When TiMnAu6 [P4/mmm, No. 123] is calculated with PBEsol+DMFT, the theoretical energy band gap is 0.00 eV. We ran DFT-LDA on TlInSe [C2/m, No. 12] (+1% equibiaxial strain in (001)) and found that its theoretical energy band gap is 0.00 eV. We ran HSE06 hybrid DFT on Mn2Al [I4/mmm, No. 139] (+1% biaxial strain in (110), no Poisson relaxation) and found that its theoretical energy band gap is 0.00 eV. We ran GW (G₀W₀@HSE06) on C2H2N2O [Pnma, No. 62] (at 2 gigapascals) and found that its theoretical energy band gap is 7.41 eV.